Crystal & Space group & Functional & Remark & Result \\
\hline
Rb3La2PaSe6 & C2/m & r2SCAN+rVV10 & - & largest on-site spin moment (sphere-integrated) 1.30 μ_B \\
FrZnF3 & Pm-3m & DFT-r2SCAN & - & electric field gradient V$_{zz}$ at Fr 0.00 ×10²¹ V/m²; electric field gradient V$_{zz}$ at Zn 0.00 ×10²¹ V/m²; electric field gradient V$_{zz}$ at F 11.9 ×10²¹ V/m²; F-site field-gradient asymmetry parameter 0.00 \\
C$_{15}$H$_{18}$ClNO & P$\bar{1}$, #2 & r2SCAN+rVV10 & - & average atomic basin volume of carbon from Bader analysis 9.4 Å³; average atomic basin volume of hydrogen from Bader analysis 6.8 Å³; average atomic basin volume of oxygen from Bader analysis 12.3 Å³; average atomic basin volume of nitrogen from Bader analysis 10.3 Å³; average atomic basin volume of chlorine from Bader analysis 29.6 Å³ \\
Na4Ce3PmS8 & R-3m & DFT-r2SCAN & - & energy offset ΔE to the next same-spin valence band 0.00 eV; magnitude of the VBM offset between spin channels 2.02 eV \\
TaOs$_3$Be$_8$ intermetallic & P3m1, #156 & DFT-r2SCAN & - & ε″ (interband, 3 eV) 19; ε″ (interband, 5 eV) 11 \\
Ta$_3$CS$_3$ & P2$_1$/m, #11 & DFT-r2SCAN & - & average atomic basin volume of tantalum from Bader analysis 12.3 Å³; average atomic basin volume of carbon from Bader analysis 11.5 Å³; average atomic basin volume of sulfur from Bader analysis 21.7 Å³ \\
Ti$_6$Ga$_2$C (titanium gallium carbide) & Fm$\bar{3}$m, #225 & DFT-r2SCAN & - & reflection dip wavelength λ$_{dip}$ 560 nm; reflectance at the dip minimum 48 % \\
FeCo$_4$Al$_5$ intermetallic & P4/mmm, #123 & DFT-r2SCAN & With all its spins parallel, the crystal lies 19 meV per spin above this order in r2SCAN, which is far more than in the model. So its spins don't follow the model, and none of these values can be relied on & average spin moment per Fe atom including induced moments 2.08 μ_B \\